DFT results

Q: What does GLLB-SC give for W<sub>2</sub>Mo<sub>2</sub>Se<sub>3</sub>Te<sub>5</sub> (P3m1) (+2% uniaxial strain along [0001])?
A: The calculated energy gap is 0.53 eV.

Q: What does DFT (LDA) give for Li<sub>6</sub>CoSn<sub>2</sub> (P-62m) (on the lattice of Li6CoBi2)?
A: The calculated energy gap is 0.00 eV.

Q: What does DFT (PBEsol) give for PbRu<sub>3</sub>O<sub>8</sub> (Cmmm) (-1.5% biaxial strain in the (001) plane, other dimensions held)?
A: The calculated energy gap is 0.00 eV.

Q: What does AM05 give for B<sub>6</sub>N<sub>5</sub>P (Cm) (+2% biaxial strain in the (010) plane, other dimensions held)?
A: The calculated energy gap is 1.19 eV.

Measurements on unstrained Ag2Te (α, monoclinic, P21/c) find a band gap of 0.1 eV.
Task: estimate the DFT (PBE) result for β-Ag<sub>2</sub>Te (+3% shear strain between [010] and [100]).
Answer: calculated energy gap 0.00 eV

Task: estimate the rev-vdW-DF2 result for In<sub>2</sub>GaAlAs<sub>4</sub> (I-4) (remark: doubtful: the gap is so narrow that the bands may be crossed or inverted).
Answer: calculated energy gap 0.08 eV

As measured, unstrained MgO (magnesia, Fm-3m) has a band gap of 7.8 eV.
Task: estimate the GW (G0W0@PBE) result for MgO (Fm-3m) (+2.4% biaxial strain in the (111) plane).
Answer: calculated energy gap 6.26 eV

Q: What does MS2 give for ordered CdS<sub>0.75</sub>Se<sub>0.25</sub> (P3m1)?
A: The calculated energy gap is 1.12 eV.